Relaxed structures from a DFT study of V2AlC (P63/mmc); MAX-phase structure, in shear on (10-10) along [-12-10]

They can include metastable forms, forms that only their symmetry keeps from distorting, and reference structures, such as a clean host or a free molecule. Many lattices were held, and may come from another functional.

The crystal (V2AlC), relaxed in r2SCAN with its shear strain held at 1.4% and its other strains free:
{"group": "P2_1/m", "cell": {"a": 2.867, "b": 13.114, "c": 2.884, "beta": 119.39}, "sites": [["Al", "2e", 0.333, 0.75, 0.6718], ["C", "2a", 0, 0, 0], ["V", "4f", 0.3334, 0.0858, 0.6656]]}

The crystal (V2AlC), relaxed in r2SCAN with its shear strain held at 3.5% and its other strains free:
{"group": "P2_1/m", "cell": {"a": 2.843, "b": 13.114, "c": 2.883, "beta": 118.44}, "sites": [["Al", "2e", 0.3315, 0.75, 0.679], ["C", "2a", 0, 0, 0], ["V", "4f", 0.3338, 0.0858, 0.6639]]}

The crystal (V2AlC), relaxed in r2SCAN with its shear strain held at 7% and its other strains free:
{"group": "P2_1/m", "cell": {"a": 2.808, "b": 13.107, "c": 2.877, "beta": 116.75}, "sites": [["Al", "2e", 0.326, 0.75, 0.1903], ["C", "2c", 0, 0, 0.5], ["V", "4f", 0.3352, 0.0859, 0.1613]]}

The crystal (V2AlC), relaxed in r2SCAN with its shear strain held at 10.5% and its other strains free:
{"group": "P2_1/m", "cell": {"a": 2.78, "b": 13.084, "c": 2.872, "beta": 114.98}, "sites": [["Al", "2e", 0.3174, 0.75, 0.2013], ["C", "2c", 0, 0, 0.5], ["V", "4f", 0.3373, 0.086, 0.1592]]}

The crystal (V2AlC), relaxed in r2SCAN with its shear strain held at 14% and its other strains free:
{"group": "P2_1/m", "cell": {"a": 2.758, "b": 13.056, "c": 2.866, "beta": 113.13}, "sites": [["Al", "2e", 0.3061, 0.75, 0.7116], ["C", "2a", 0, 0, 0], ["V", "4f", 0.3399, 0.0861, 0.6577]]}

The crystal (V2AlC), relaxed in r2SCAN with its shear strain held at 17.5% and its other strains free:
{"group": "P2_1/m", "cell": {"a": 2.743, "b": 13.014, "c": 2.86, "beta": 111.22}, "sites": [["Al", "2e", 0.2919, 0.75, 0.2219], ["C", "2c", 0, 0, 0.5], ["V", "4f", 0.3428, 0.0863, 0.1567]]}

The crystal (V2AlC), relaxed in r2SCAN with its shear strain held at 21% and its other strains free:
{"group": "P2_1/m", "cell": {"a": 2.733, "b": 12.968, "c": 2.855, "beta": 109.29}, "sites": [["Al", "2e", 0.276, 0.75, 0.7356], ["C", "2a", 0, 0, 0], ["V", "4f", 0.3459, 0.0865, 0.6557]]}

The crystal (V2AlC), relaxed in r2SCAN with its shear strain held at 28% and its other strains free:
{"group": "P2_1/m", "cell": {"a": 2.729, "b": 12.806, "c": 2.828, "beta": 105.18}, "sites": [["Al", "2e", 0.2141, 0.75, 0.782], ["C", "2a", 0, 0, 0], ["V", "4f", 0.3566, 0.0882, 0.6577]]}

The crystal (V2AlC), relaxed in r2SCAN with its shear strain held at 26.25% and its other strains free:
{"group": "P2_1/m", "cell": {"a": 2.728, "b": 12.86, "c": 2.835, "beta": 106.22}, "sites": [["Al", "2e", 0.2371, 0.75, 0.7664], ["C", "2a", 0, 0, 0], ["V", "4f", 0.3527, 0.0876, 0.6553]]}

The crystal (V2AlC), relaxed in r2SCAN with its shear strain held at 24.5% and its other strains free:
{"group": "P2_1/m", "cell": {"a": 2.728, "b": 12.898, "c": 2.842, "beta": 107.25}, "sites": [["Al", "2e", 0.2504, 0.75, 0.7549], ["C", "2a", 0, 0, 0], ["V", "4f", 0.3503, 0.0872, 0.6555]]}

The crystal (V2AlC), relaxed in PBEsol with its shear strain held at 1.4% and its other strains free:
{"group": "P2_1/m", "cell": {"a": 2.862, "b": 13.03, "c": 2.879, "beta": 119.39}, "sites": [["Al", "2e", 0.333, 0.75, 0.6717], ["C", "2a", 0, 0, 0], ["V", "4f", 0.3334, 0.0852, 0.6655]]}

The crystal (V2AlC), relaxed in PBEsol with its shear strain held at 3.5% and its other strains free:
{"group": "P2_1/m", "cell": {"a": 2.838, "b": 13.029, "c": 2.877, "beta": 118.43}, "sites": [["Al", "2e", 0.3315, 0.75, 0.6787], ["C", "2a", 0, 0, 0], ["V", "4f", 0.3339, 0.0853, 0.6637]]}

The crystal (V2AlC), relaxed in PBEsol with its shear strain held at 7% and its other strains free:
{"group": "P2_1/m", "cell": {"a": 2.801, "b": 13.027, "c": 2.872, "beta": 116.77}, "sites": [["Al", "2e", 0.3265, 0.75, 0.69], ["C", "2a", 0, 0, 0], ["V", "4f", 0.3352, 0.0854, 0.6609]]}

The crystal (V2AlC), relaxed in PBEsol with its shear strain held at 10.5% and its other strains free:
{"group": "P2_1/m", "cell": {"a": 2.771, "b": 13.015, "c": 2.866, "beta": 115.0}, "sites": [["Al", "2e", 0.318, 0.75, 0.7008], ["C", "2a", 0, 0, 0], ["V", "4f", 0.3375, 0.0856, 0.6583]]}

The crystal (V2AlC), relaxed in PBEsol with its shear strain held at 14% and its other strains free:
{"group": "P2_1/m", "cell": {"a": 2.749, "b": 12.987, "c": 2.86, "beta": 113.15}, "sites": [["Al", "2e", 0.3068, 0.75, 0.7116], ["C", "2a", 0, 0, 0], ["V", "4f", 0.3403, 0.0857, 0.6561]]}

The crystal (V2AlC), relaxed in PBEsol with its shear strain held at 17.5% and its other strains free:
{"group": "P2_1/m", "cell": {"a": 2.735, "b": 12.944, "c": 2.854, "beta": 111.23}, "sites": [["Al", "2e", 0.2924, 0.75, 0.2222], ["C", "2c", 0, 0, 0.5], ["V", "4f", 0.3437, 0.0857, 0.1542]]}

The crystal (V2AlC), relaxed in PBEsol with its shear strain held at 21% and its other strains free:
{"group": "P2_1/m", "cell": {"a": 2.724, "b": 12.889, "c": 2.847, "beta": 109.29}, "sites": [["Al", "2e", 0.2774, 0.75, 0.7353], ["C", "2a", 0, 0, 0], ["V", "4f", 0.3471, 0.0859, 0.6527]]}

The crystal (V2AlC), relaxed in PBEsol with its shear strain held at 28% and its other strains free:
{"group": "P2_1/m", "cell": {"a": 2.722, "b": 12.73, "c": 2.827, "beta": 105.24}, "sites": [["Al", "2e", 0.2779, 0.25, 0.2212], ["C", "2b", 0.5, 0, 0], ["V", "4f", 0.1428, 0.587, 0.3492]]}

The crystal (V2AlC), relaxed in PBEsol with its shear strain held at 24.5% and its other strains free:
{"group": "P2_1/m", "cell": {"a": 2.72, "b": 12.823, "c": 2.839, "beta": 107.29}, "sites": [["Al", "2e", 0.2538, 0.75, 0.7532], ["C", "2a", 0, 0, 0], ["V", "4f", 0.3515, 0.0863, 0.6514]]}

The crystal (V2AlC), relaxed in RPBE with its shear strain held at 1.4% and its other strains free:
{"group": "P2_1/m", "cell": {"a": 2.905, "b": 13.223, "c": 2.922, "beta": 119.39}, "sites": [["Al", "2e", 0.3331, 0.75, 0.1713], ["C", "2c", 0, 0, 0.5], ["V", "4f", 0.3334, 0.085, 0.1656]]}

The crystal (V2AlC), relaxed in RPBE with its shear strain held at 3.5% and its other strains free:
{"group": "P2_1/m", "cell": {"a": 2.881, "b": 13.222, "c": 2.921, "beta": 118.43}, "sites": [["Al", "2e", 0.3316, 0.75, 0.1778], ["C", "2c", 0, 0, 0.5], ["V", "4f", 0.3339, 0.0851, 0.1642]]}

The crystal (V2AlC), relaxed in RPBE with its shear strain held at 7% and its other strains free:
{"group": "P2_1/m", "cell": {"a": 2.844, "b": 13.22, "c": 2.917, "beta": 116.78}, "sites": [["Al", "2e", 0.3269, 0.75, 0.6881], ["C", "2a", 0, 0, 0], ["V", "4f", 0.335, 0.0852, 0.6617]]}

The crystal (V2AlC), relaxed in RPBE with its shear strain held at 10.5% and its other strains free:
{"group": "P2_1/m", "cell": {"a": 2.815, "b": 13.204, "c": 2.911, "beta": 115.0}, "sites": [["Al", "2e", 0.3189, 0.75, 0.1981], ["C", "2c", 0, 0, 0.5], ["V", "4f", 0.3374, 0.0853, 0.1595]]}

The crystal (V2AlC), relaxed in RPBE with its shear strain held at 14% and its other strains free:
{"group": "P2_1/m", "cell": {"a": 2.792, "b": 13.179, "c": 2.905, "beta": 113.16}, "sites": [["Al", "2e", 0.3083, 0.75, 0.2079], ["C", "2c", 0, 0, 0.5], ["V", "4f", 0.3402, 0.0855, 0.1579]]}

The crystal (V2AlC), relaxed in RPBE with its shear strain held at 17.5% and its other strains free:
{"group": "P2_1/m", "cell": {"a": 2.778, "b": 13.137, "c": 2.9, "beta": 111.26}, "sites": [["Al", "2e", 0.295, 0.75, 0.7176], ["C", "2a", 0, 0, 0], ["V", "4f", 0.3434, 0.0855, 0.6566]]}

The crystal (V2AlC), relaxed in RPBE with its shear strain held at 21% and its other strains free:
{"group": "P2_1/m", "cell": {"a": 2.768, "b": 13.085, "c": 2.895, "beta": 109.32}, "sites": [["Al", "2e", 0.2804, 0.75, 0.7288], ["C", "2a", 0, 0, 0], ["V", "4f", 0.3469, 0.0857, 0.6558]]}

The crystal (V2AlC), relaxed in RPBE with its shear strain held at 28% and its other strains free:
{"group": "P2_1/m", "cell": {"a": 2.765, "b": 12.929, "c": 2.877, "beta": 105.31}, "sites": [["Al", "2e", 0.2312, 0.75, 0.7652], ["C", "2a", 0, 0, 0], ["V", "4f", 0.3581, 0.0867, 0.656]]}

The crystal (V2AlC), relaxed in RPBE with its shear strain held at 31.5% and its other strains free:
{"group": "P2_1/m", "cell": {"a": 2.776, "b": 12.779, "c": 2.874, "beta": 103.32}, "sites": [["Al", "2e", 0.1562, 0.75, 0.7948], ["C", "2a", 0, 0, 0], ["V", "4f", 0.385, 0.0884, 0.6809]]}

The crystal (V2AlC), relaxed in RPBE with its shear strain held at 24.5% and its other strains free:
{"group": "P2_1/m", "cell": {"a": 2.764, "b": 13.018, "c": 2.888, "beta": 107.34}, "sites": [["Al", "2e", 0.2583, 0.75, 0.7443], ["C", "2a", 0, 0, 0], ["V", "4f", 0.3521, 0.0861, 0.6559]]}
